{"compound": "OH-terminated α-cristobalite SiO2(101), 4.9 single SiOH/nm²", "system": "reaction O-SiMe3* + SiH(NMe2)3 → O-SiH(NMe2)2* + SiMe3(NMe2) (inhibitor's displacement; following O-H* + SiMe3(NMe2) → O-SiMe3* + HNMe2; the grafted Si is bonded to one O of the surface), periodic surface cell, 1.63 nm²", "method": "HSE06-D3(BJ)//r²SCAN+rVV10", "remark": "not checked against measurements; a higher saddle may lie on the way", "activation energy from the adsorbed state [eV]": 2.65, "TS energy vs. separated reactants [eV]": 1.58, "E_b,rev referenced to the adsorbed products [eV]": 2.19, "overall energy barrier including desorption (largest rise from any state to a later one) [eV]": 2.65}
{"compound": "clean Si(001)-2x1", "system": "reaction Si3H8(g) → Si3H7* + H* (dissociative adsorption) at neighbouring atoms of two dimers in one row (bare Si and bare Si), periodic surface cell, 2.36 nm²", "method": "RPBE//r²SCAN+rVV10", "remark": "r2SCAN+rVV10 missed its lab check on barriers", "activation energy from the adsorbed state [eV]": 0.27, "TS energy vs. separated reactants [eV]": 0.45, "overall barrier height, largest energy difference between any state and a later, higher one [eV]": 0.45}